Calculated properties

Formula  Space group  System  observed  Method  Remark  Result
tetragonal Zn3P2  -  -  longitudinal speed of sound 5.29 km/s (polycrystal, ultrasonic), transverse speed of sound 2501 m/s (polycrystal, ultrasonic), Debye temperature 284 K (300 K)  DFT (r2SCAN)  -  bulk over shear modulus 1.87; longitudinal sound speed 5.19 km/s; transverse sound speed 2.90 km/s; mean sound speed 3.23 km/s; Debye temperature 365 K; minimum lattice thermal conductivity 0.88 W/(m K)
Sc2Zr4Sn3C3  C2/c, No. 15  -  -  DFT (r2SCAN)  -  states at the Fermi level 0.33 per eV per atom
Cs2MgGeS4  Fddd, No. 70  -  -  hybrid DFT (HSE06)  -  theoretical band gap 3.91 eV
Nb2Rh5Ga  Pbam, No. 55  -  -  DFT (r2SCAN)  -  mean interband ε2 from 800 to 2500 nm 38
Mg3Al7Si4O22  Amm2, No. 38  -  -  hybrid DFT (HSE06)  -  sizes of the largest moments within atomic spheres (O) 0.81 μB
Na3Y3ZrS8  R-3m, No. 166  -  -  r2SCAN with spin–orbit coupling  -  valence split off energy 0.11 eV; valence spin splitting 0.00 meV; valence spin splitting coefficient α 0.00 eV Å; conduction spin splitting 0.00 meV; conduction spin splitting coefficient α 0.00 eV Å
ZnPdCl5  C2/c, No. 15  -  -  DFT (r2SCAN)  -  volume 23.4 Å³ per atom
LaAuZn2Ge  Imm2, No. 44  -  -  DFT (r2SCAN)  -  plasma frequency 4.93 eV; rms Fermi velocity 7.50 ×10⁵ m/s; resistivity times mean free path 15.8 ×10⁻¹⁶ Ω m²; lowest plasma frequency 4.71 eV; highest plasma frequency 5.29 eV; resistivity times mean free path along best axis 14.1 ×10⁻¹⁶ Ω m²
Cs3Ge2Cl7  I4/mmm  -  -  r2SCAN+rVV10  -  electrons per atom (filled shells, Cs 5p) 6.0; band centre from the valence band top (filled shells, Cs 5p) -8.45 eV; electrons per atom (filled shells, Ge 4s) 1.9; band centre from the valence band top (filled shells, Ge 4s) -6.93 eV; electrons per atom (filled shells, Ge 4p) 1.6; electrons per atom (filled shells, Cl 3p) 5.5
MgRh6In5  Cmmm  -  -  DFT (r2SCAN)  -  reflectance (450 nm) 46 %; reflectance (550 nm) 51 %; reflectance (633 nm) 53 %; reflectance (650 nm) 53 %
Au4ZnSn  P2/m, No. 10  -  -  DFT (r2SCAN)  -  resistivity times mean free path along worst axis 12.5 ×10⁻¹⁶ Ω m²
Sr3Al4  Immm, No. 71  -  -  DFT (r2SCAN)  -  elastic constant (C44) 23.1 GPa; elastic constant (C55) 22.5 GPa; elastic constant (C66) 26.2 GPa
Na2TcF6  P-3m1, No. 164  -  -  DFT (r2SCAN)  -  volume 12.8 Å³ per atom
TiCoNiZn  F-43m  -  -  DFT (r2SCAN)  metallic, and in good metals electrons carry most of the heat  bulk over shear modulus 2.01; longitudinal sound speed 6.04 km/s; transverse sound speed 3.31 km/s; mean sound speed 3.69 km/s; Debye temperature 475 K; minimum lattice thermal conductivity 1.3 W/(m K)
Li2TaNbSe4  P-6m2  -  -  hybrid DFT (HSE06)  -  theoretical least direct gap 1.47 eV; theoretical band gap with spin-orbit coupling 0.94 eV; theoretical least direct gap with spin-orbit coupling 1.25 eV
Li5Cr2N5  P-1, No. 2  -  -  DFT (r2SCAN)  -  energy of formation -0.69 eV per atom
CsVH2Br8  P-1, No. 2  -  -  r2SCAN with spin–orbit coupling  -  valence spin splitting 0.00 meV; valence spin splitting coefficient α 0.00 eV Å; conduction spin splitting 0.00 meV; conduction spin splitting coefficient α 0.00 eV Å
Pa4NpO10  R-3m, No. 166  -  -  DFT (r2SCAN)  -  mean Bader charge (Pa) 2.76 e; mean Bader charge (Np) 2.24 e; mean Bader charge (O) -1.33 e
Sn(PO4)(OH)  P-1, No. 2  -  -  hybrid DFT (HSE06)  -  theoretical least direct gap 5.27 eV; theoretical band gap with spin-orbit coupling 5.28 eV; theoretical least direct gap with spin-orbit coupling 5.28 eV
Fe3Pt2  I4/mmm, No. 139  -  -  DFT (r2SCAN)  -  states at the Fermi level 0.55 per eV per atom
LaCuGa  C2/m, No. 12  -  -  DFT (r2SCAN)  -  mean Bader basin volume (La) 23.0 Å³; mean Bader basin volume (Cu) 19.6 Å³; mean Bader basin volume (Ga) 22.0 Å³
LiCaSb  Pnma, No. 62  -  -  DFT (r2SCAN)  -  nearest neighbours (Li–Sb) 2.79 Å; nearest neighbours (Ca–Sb) 3.20 Å
MgAg3Al2  P6_3/mmc, No. 194  -  -  DFT (r2SCAN)  -  mean Bader charge (Mg) 1.61 e; mean Bader charge (Ag) -1.08 e; mean Bader charge (Al) 0.81 e
TiCr3Ge2C2  P3m1, No. 156  -  -  DFT (r2SCAN)  -  electrons per atom (filled shells, Ge 4p) 2.8; band centre from the Fermi level (filled shells, Ge 4p) -3.58 eV; electrons per atom (filled shells, C 2p) 3.3; band centre from the Fermi level (filled shells, C 2p) -4.41 eV
Zr2TaFe  P4mm, No. 99  -  -  DFT (r2SCAN)  -  bulk modulus 115 GPa
Li2Cu2NpS4  C2/m  -  -  DFT (r2SCAN)  -  hole mass (along b) 0.50 m_e; hole mass (at 9° from the normal to the ab plane) 3.9 m_e; hole mass (at 9° from a) 14 m_e
CaAl2TiO6  C2/c, No. 15  -  -  hybrid DFT (HSE06)  -  theoretical least direct gap 5.68 eV; theoretical band gap with spin-orbit coupling 5.62 eV
Ta2GaB  P6_3/mmc, No. 194  -  -  DFT (r2SCAN)  -  field gradient Vzz (Ta) 9.56 ×10²¹ V/m²; field gradient's asymmetry (Ta) 0.00; quadrupole coupling size (Ta) 733 MHz; highest NQR line (Ta) 157 MHz; field gradient Vzz (Ga) -13.5 ×10²¹ V/m²; field gradient's asymmetry (Ga) 0.00
Y2Rh2In  C2/c, No. 15  -  -  DFT (r2SCAN)  -  elastic constant (C44) 27.1 GPa; elastic constant (C55) 27.9 GPa; elastic constant (C66) 37.5 GPa; elastic constant (C15) -12.0 GPa; elastic constant (C25) 4.5 GPa; elastic constant (C35) 6.2 GPa
rhombohedral Cu9S5  -  -  -  DFT (r2SCAN)  -  plasma frequency 2.11 eV; rms Fermi velocity 2.74 ×10⁵ m/s; resistivity times mean free path 31.6 ×10⁻¹⁶ Ω m²; lowest plasma frequency 1.29 eV; highest plasma frequency 2.41 eV; resistivity times mean free path along best axis 24.5 ×10⁻¹⁶ Ω m²
La5Sn13  Immm, No. 71  Sn-119 Moessbauer spectrometry  -  DFT (r2SCAN)  -  mean isomer shift against CaSnO3 or SnO2 2.26 mm/s
U2Rh2Sn  P4/mbm  -  -  DFT (r2SCAN)  -  nearest neighbours (U–Rh) 2.76 Å; nearest neighbours (Rh–Sn) 2.95 Å